DFT results

Compound; Symmetry; Method; Result
SnAl2As2; R-3m, #166; r2SCAN+rVV10; "density ρ 4.57 g cm⁻³; E_hull (compound itself excluded from the hull) 342 meV/atom; cohesive energy (E_coh) 3.56 eV atom⁻¹; Fermi-level density of states 0.17 per eV per atom"
Mn7C; Pmm2, #25; r²SCAN; "density ρ 6.17 g cm⁻³; E_hull (compound itself excluded from the hull) 37 meV/atom; cohesive energy (E_coh) 3.79 eV atom⁻¹; Fermi-level density of states 0.49 per eV per atom"
Sb2Po2Te; R-3m, #166; r2SCAN+D4; "density ρ 7.66 g cm⁻³; E_hull (compound itself excluded from the hull) -21 meV/atom; Fermi-level density of states 0.00 per eV per atom"
Ag4CaO3; P-1, #2; r²SCAN; "density ρ 6.36 g cm⁻³; E_hull (compound itself excluded from the hull) 45 meV/atom; cohesive energy (E_coh) 3.65 eV atom⁻¹"
Mo2ThInN5; P21/m, #11; r²SCAN; "density ρ 8.89 g cm⁻³; E_hull (compound itself excluded from the hull) 179 meV/atom; cohesive energy (E_coh) 5.53 eV atom⁻¹; Fermi-level density of states 0.32 per eV per atom"
Pt4Ge; P4/mbm; r²SCAN; "density ρ 18.57 g cm⁻³; E_hull (compound itself excluded from the hull) 26 meV/atom; cohesive energy (E_coh) 5.55 eV atom⁻¹; Fermi-level density of states 0.74 per eV per atom"
Ta3SiBi2; C2, #5; r2SCAN+rVV10; "density ρ 11.79 g cm⁻³; E_hull (compound itself excluded from the hull) 118 meV/atom; cohesive energy (E_coh) 6.03 eV atom⁻¹; Fermi-level density of states 0.49 per eV per atom"
Bi3AgRhTiCa; Pmm2, #25; r²SCAN; "density ρ 8.79 g cm⁻³; E_hull (compound itself excluded from the hull) 147 meV/atom; cohesive energy (E_coh) 3.52 eV atom⁻¹; Fermi-level density of states 0.33 per eV per atom"